Simulation summary

1. SrCa3SiGe in P1: MACE-MPA-0+D3(BJ) (machine-learned potential) transverse speed of sound in a polycrystal 2.709 km/s, elastic Debye temperature 296.2 K
2. Ba2TiO3H in Immm: PBEsol transverse speed of sound in a polycrystal 2.852 km/s, elastic Debye temperature 385.7 K
3. YLu3Cu4C4 in Cmmm: PBEsol transverse speed of sound in a polycrystal 2.626 km/s, elastic Debye temperature 356.8 K
4. AgNi3Cu2 in P-3m1: PBEsol transverse speed of sound in a polycrystal 2.662 km/s, elastic Debye temperature 391.7 K
5. NaCaIrH6 in P4/nmm: PBEsol transverse speed of sound in a polycrystal 2.416 km/s, elastic Debye temperature 364.9 K
6. ErNiGa5 in P4/mmm, on the lattice of ScNiGa5: r2SCAN transverse speed of sound in a polycrystal 2.607 km/s, elastic Debye temperature 343.6 K
7. GaAlAs2 in C2/m: r2SCAN transverse speed of sound in a polycrystal 3.143 km/s, elastic Debye temperature 362.8 K
8. Li2HgSiSe4 in Ama2: PET-OMAD-S (machine-learned potential) transverse speed of sound in a polycrystal 1.584 km/s, elastic Debye temperature 183.9 K
9. C6N4 in P-43m: HSE06+D3(BJ) transverse speed of sound in a polycrystal 10.51 km/s, elastic Debye temperature 1850 K
10. GdAg2In in Pm-3m: PET-OMat-S (machine-learned potential) transverse speed of sound in a polycrystal 1.291 km/s, elastic Debye temperature 153.5 K
11. RbPtO6I in P-31m: SevenNet-0 (machine-learned potential) transverse speed of sound in a polycrystal 1.633 km/s, elastic Debye temperature 210.1 K
12. SrLa2Al2Ge4 in P-1, P-1 order: PET-MAD-S 1.6 (machine-learned potential) transverse speed of sound in a polycrystal 2.342 km/s, elastic Debye temperature 271.4 K
13. Li2Ga2Se3Te in C2: r2SCAN transverse speed of sound in a polycrystal 2.045 km/s, elastic Debye temperature 232.4 K
14. Li4YSc3Te8 in C2/m: PBEsol transverse speed of sound in a polycrystal 2.372 km/s, elastic Debye temperature 266.7 K
15. Ti2Ir2Co2CdGa in P-4m2, in the Ti2Ir2Co2ZnGa lattice: r2SCAN transverse speed of sound in a polycrystal 2.471 km/s, elastic Debye temperature 349.0 K
16. TaMo6Cr in Cm: MACE-MPA-0 (machine-learned potential) transverse speed of sound in a polycrystal 3.096 km/s, elastic Debye temperature 414.4 K